[ωB97X-D3(BJ)] gaseous SnMe3Br⁻, doublet, anion of: bromotrimethyltin: shortest central atom–ligand distance d(Sn–C) = 2.170 Å, largest Sn–C separation between centre and ligand = 2.237 Å, distance between Sn and Br = 2.892 Å, smallest Br–Sn–C bond angle = 92 degrees, largest Br–Sn–C bond angle = 162 degrees, smallest angle between two Sn–C bonds at the same Sn atom = 99 degrees
[ωB97X-D3(BJ)] gaseous SnMe2(tBu), name: (tert-butyl)dimethyltin: shortest central atom–ligand distance d(Sn–C) = 2.157 Å, largest Sn–C separation between centre and ligand = 2.191 Å, C–Sn–C angle = 107 degrees
[ωB97X-D3(BJ)] gaseous SnMe2F2⁺, doublet, cation of: difluorodimethyltin: shortest central atom–ligand distance d(Sn–C) = 2.107 Å, largest Sn–C separation between centre and ligand = 2.439 Å, Sn–F interatomic distance (central atom to ligand) = 1.875 Å, C–Sn–C angle = 109 degrees, smallest C–Sn–F bond angle = 94 degrees, largest C–Sn–F bond angle = 123 degrees
[ωB97X-D3(BJ)] gaseous SnMe3(NCO)⁻, doublet, anion of: (isocyanato)trimethyltin: shortest central atom–ligand distance d(Sn–C) = 2.167 Å, largest Sn–C separation between centre and ligand = 2.256 Å, distance between Sn and N = 2.371 Å, smallest angle between two Sn–C bonds at the same Sn atom = 98 degrees, widest angle at tin between two Sn–C bonds = 103 degrees, smallest C–Sn–N bond angle = 90 degrees
[PBE0-D3(BJ)] gaseous SnMe3(nBu): r_min(Sn–C), centre to ligand = 2.151 Å, maximum centre–ligand Sn–C bond distance = 2.164 Å, central Sn atomic charge from intrinsic atomic orbitals = 1.16 e, net Bader charge on the Sn center = 1.59 e